## orthorhombic BaCaSe4Sr2 (space group Cmmm), ε_biax = -0.75% in the (010) plane
r2SCAN meta-GGA results
a-axis lattice constant: 8.829 Å
unit-cell edge length b: 12.60 Å
unit-cell parameter c: 4.406 Å
density ρ: 4.530 g/cm³
average nearest-neighbor distance: 3.072 Å
d_min(Sr–first shell): 3.120 Å

## orthorhombic Sn6TaV5 (space group Immm)
DFT (PBEsol) results
isotropic aggregate VP: 5.254 km s⁻¹
vt (polycrystal): 3.013 km s⁻¹
θD^el: 367.8 K

## TaVWSi6 (space group Fmm2)
PET-MAD-S 1.6 (machine-learned potential) results
min. optical phonon freq. at Γ (imag. as negative): 124.9 cm⁻¹

## monoclinic Ag2AuLa2Zn (space group Cm)
HSE03 results
atomic volume: 24.4 Å³ per atom

## orthorhombic LaLuPt2 (space group Amm2)
DFT (PBEsol) results
vt (polycrystal): 1.583 km s⁻¹
θD^el: 188.5 K

## orthorhombic NbPd (space group Pmma)
DFT (PBEsol) results
min. optical phonon freq. at Γ (imag. as negative): 73.48 cm⁻¹

## cubic BeO2 (space group Pa-3)
DFT-LDA results
min. optical phonon freq. at Γ (imag. as negative): 382.8 cm⁻¹
mean clamped-ion dielectric constant: 3.795
directionally averaged long-wavelength refractive index: 1.948
optical anisotropy Δn (ne − no): 0.000

## 2H-GaP, ε_biax = -1.5% in the (11-20) plane
PET-MAD-S 1.6 (machine-learned potential) results
total energy per atom referenced to zero strain: 5.005 meV/atom
mean in-plane normal stress in the tension-positive convention: -2.700 GPa

## trigonal Pd9TaV2 (space group P-3m1)
r2SCAN meta-GGA results
atomic volume: 14.9 Å³ per atom

## NbPtCu4 (space group F-43m)
r2SCAN+SOC results
formation energy per atom: -0.19 eV per atom

## rhombohedral ordered Ba0.8Sr0.2Te (space group R-3m)
HSE06 hybrid DFT results
calculated band gap: 2.34 eV

## spinel Al2CdO4, under +3% shear between [110] and [001]
DFT (PBEsol) results
static dielectric constant κ: 9.7

## monoclinic Mg2MoO8Sc2W (space group C2/m)
r2SCAN+D3(BJ)-ATM results
remark: not the ground state
maximum local spin moment: 1.567 μ_B

## RbNaLi2S2 (space group P4mm)
HSE06 hybrid DFT results
effective mass of electrons: 0.36 m0

## orthorhombic MgNOSc (space group Pmma)
BEEF-vdW results
orientationally averaged effective hole mass (harmonic average): 0.586 m0

## Ti2AuAgAl2 (space group P-6m2)
PBEsol+SOC results
remark: doubtful: it includes the strain energy of another functional's geometry
formation energy per atom: -0.38 eV per atom

## tetragonal Co4Ni5 (space group I4/mmm)
DFT (PBEsol) results
density of electronic states g(E) within roughly 0.2 eV on either side of the Fermi level: 1.036 states/eV per atom
spin polarization P close to the Fermi level: -69.64 %
isotropic shear modulus μ (Hill approximation): 121.2 GPa
VRH Young's modulus: 310.7 GPa
C11: 440.4 GPa
C12: 86.48 GPa

## tetragonal AgHf3 (space group P4/mmm)
PET-OMat-S (machine-learned potential) results
remark: without LO-TO splitting
maximum zone-center phonon frequency (no LO-TO splitting): 152 cm⁻¹

## Y3RuZn2 (space group P4/mmm)
vdW-DF3-opt2 results
calculated band gap: 0.00 eV

## orthorhombic Hg2Mg3S2Te3 (space group Imm2)
HSE06 hybrid DFT results
calculated smallest valence-to-conduction band gap at the same k-point: 1.107 eV
orientationally averaged effective hole mass (harmonic average): 0.343 m0

## hexagonal O2Pd (space group P63mc)
rev-vdW-DF2 results
remark: doubtful: two programs disagree under rev-vdW-DF2
lattice thermal conductivity κL along c at 300 K: 3.337 W/m-K

## HfTi2InB (space group P4/mmm)
HSE06 hybrid DFT results
remark: without LO-TO splitting
maximum zone-center phonon frequency (no LO-TO splitting): 695 cm⁻¹

## tetragonal PTa (space group I41md), ε_biax = -1.6% in the (001) plane
vdW-DF2 results
min. optical phonon freq. at Γ (imag. as negative): 127.8 cm⁻¹

## tetragonal ordered Cd0.75Zn0.25Pt (space group I4/mmm)
r2SCAN+SOC results
calculated band gap: 0.00 eV